{"compound": "Σ5 (310)[001] symmetric tilt grain boundary in bcc Nb", "method": "r²SCAN", "minimum Nb-Nb internuclear distance [Å]": 2.61}
{"compound": "low-density non-crystalline InGaZnO4 (mass density 5.53 g/cm³)", "system": "Zn atom (bonded to 4 O at 1.91 to 2.11 Å), no defects, quench #3", "method": "LAK on r2SCAN geometries", "remark": "such values missed their lab check; a learned potential made the glass; the sign means little, as η is near 1", "⁶⁷Zn quadrupole coupling constant (C_Q) [MHz]": 22.2}
{"compound": "gaseous ReCl5", "method": "ωB97M-V//ωB97X-D3(BJ)", "remark": "the singlet is spin-contaminated, so the true gap may be twice this; strong spin-orbit coupling is left out", "singlet–triplet splitting E(S) − E(T) [kJ/mol]": 32.3}
{"compound": "diffusion of the Si self-interstitial along the coherent interface of C54 TiSi2(001) with O-terminated α-quartz SiO2(0001)", "system": "SiO2 strained -2.9% and -3.4% to fit a 1:1 ratio of surface cells at 0.1° rotation, in the setting with a shortest and c longest", "method": "r²SCAN", "remark": "this method missed its lab check; an idealized interface; metastable, as the host can rebuild around the defect", "defect formation energy at the boundary minus that of the same defect in bulk TiSi2 [eV]": -1.57}
{"compound": "In-Ga-Zn oxide (amorphous, 3:1:1 metal atomic ratio)", "system": "O atom (bonded to 3 In and 1 Ga; 3.32 Å from the defect) at an O vacancy (charge +2; the missing O was bonded to 1 In and 2 Ga; nearest metals Ga at 2.0 Å, In at 2.1 Å, Ga at 2.3 Å, Zn at 2.7 Å and In at 3.4 Å)", "method": "r²SCAN", "remark": "not checked against measurements; a learned potential made the glass; without the cell's charged background, about 0.2 eV higher per unit of positive charge; with the core hole its sign may differ", "initial-state oxygen 1s core-electron binding energy minus its mean value in the film without defects [eV]": 0.59, "O 1s binding energy shift without final-state effects, relative to the same atom in the absence of the defect [eV]": 0.24}
{"compound": "clean α-Al2O3(0001)", "system": "surface Al atom (bonded to 3 O, and to Cl of the adsorbate; 0.3 Å above the adsorbate-free surface's top heavy atom) beside intact adsorbed SiMe3Cl, 0.73 nm⁻² coverage", "method": "HSE06 ΔSCF on r2SCAN+rVV10 geometries", "remark": "its lab check passed, but had no case like this; at best metastable, as a reacted form is lower", "Al 2p3/2 relative binding energy (substrate line set to zero) [eV]": 0.03}
{"compound": "aqueous [Cu(C2H3O2)(OH)]⁻ ion", "system": "linear, singlet, ligand bound by 1 carboxyl O; ligand, in any protonation state: acetate", "method": "ωB97M-V/SMD//B3LYP-D4 with no outer waters", "orbital energy of the HOMO [eV]": -8.567, "LUMO energy (may be a diffuse state) [eV]": 0.891, "solvation free energy (continuum model) [kJ/mol]": -261.9, "dipole moment μ about the centre of mass [D]": 5.10}
{"compound": "gas-phase reaction B(NEtMe)3 → B(NHMe)(NEtMe)2 + C2H4", "method": "transition-state theory on ωB97M(2)//PBE0-D3(BJ)", "remark": "not checked against measurements", "log10 of the high-pressure-limit rate constant in s⁻¹ at 200 °C": -18.8, "log10 of the high-pressure-limit rate constant in s⁻¹ at 300 °C": -13.1, "log10 of the high-pressure-limit rate constant in s⁻¹ at 400 °C": -9.1}